First-principles data

free-standing wurtzite (P6_3mc) ZnO(0001) slab with 6 cation layers, 2×2 supercell, 1 OH⁻ adsorbed on the positive surface and as many H⁺ on the negative surface per 36 Å² cell
functional: r²SCAN+rVV10
remark: not checked against measurements
polar displacement in the film's middle as a share of the bulk's (along the bulk's direction): 77 %
polar displacement of the cations relative to the anions in the film's middle (in-plane magnitude): 0.000 Å
polar displacement of the cations relative to the anions in the film's middle (toward the positive face): 0.483 Å